[TM] orthorhombic ScInCdSe₃ (Cmcm, orthorhombic): E_form = -0.9 eV/atom
[LAK] Hf2CN (P4/nmm): E_form = -1.5 eV/atom
[SevenNet-l3i5 (machine-learned potential)] cubic ScPtCo₄ (F-43m, cubic): E_form = -0.3 eV/atom
[PBEsol] orthorhombic ZrTi₂O (Cmmm, orthorhombic): E_form = -1.5 eV/atom
[PET-OMat-S (machine-learned potential)] AuGeSb (P3m1) (remark: doubtful: it relaxed to a cell whose proportions differ from the given one's by over 8%): E_form = 0.1 eV/atom
[WC] rhombohedral MgSnCu₃Ag (R3m, rhombohedral) (remark: doubtful: it includes the strain energy of another functional's geometry): E_form = -0.1 eV/atom
[PBEsol] monoclinic Na₂LuScSeS₃ (Pm, monoclinic): E_form = -1.8 eV/atom
[r2SCAN+rVV10] monoclinic Fr₂Rb₂Cu₃AgTe₄ (Cm, monoclinic): E_form = -0.7 eV/atom
[SevenNet-0 (machine-learned potential)] trigonal Ga₄Al₂NSb₅ (P3m1, trigonal): E_form = 0.0 eV/atom
[r2SCAN] orthorhombic Ag₂CdSiS₄ (Pmn2₁, orthorhombic): E_form = -0.6 eV/atom
[LDA] tetragonal CsNaLiTaS₄ (I-4, tetragonal): E_form = -1.4 eV/atom
[PET-OMat-S (machine-learned potential)] PtCu2Al (Pmm2): E_form = -0.4 eV/atom
[HSE06] Ga4AlN3As2 (Imm2) (remark: doubtful: it includes the strain energy of another functional's geometry): E_form = -0.4 eV/atom
[PBEsol] rhombohedral HgIn₄P₄Se (R3m, rhombohedral): E_form = -0.2 eV/atom
[BEEF-vdW] hexagonal Zr₃Rh₂NiGa₃ (P-62m, hexagonal): E_form = -0.8 eV/atom
[MACE-MPA-0 (machine-learned potential)] tetragonal Mg₂SnGeAs₄ (I-4, tetragonal): E_form = -0.3 eV/atom